Within r2SCAN, SrCaCdN2 (P3m1) is found to have a net magnetic moment of 0.00 μB per atom.